Simulation summary

When Li2IrSb (space group F-43m) is calculated with r²SCAN+rVV10, the mass density is 9.12 g/cm^3, the decomposition energy ΔE$_d$ (compound minus competing phases) is 79 meV/atom, the cohesive energy is 3.85 eV/atom and the total DOS at the Fermi energy is 0.44 per eV per atom.